Calculations on ZnCdO₂ (space group Cm, monoclinic) (+3.38% [010]/[100] shear strain) with DFT-PBEsol yield a computed band gap of 0.0 eV.
Calculations on HfTi3O8 (space group C2/m) (+4.5% biaxial strain in the (100) plane) with GFN1-xTB (tight binding) yield a computed band gap of 1.3 eV.